compound	symmetry	theory	computed band gap E<sub>g</sub> [eV]
PbTiSr<sub>2</sub>O<sub>6</sub>	No. 123	r2SCAN	0.70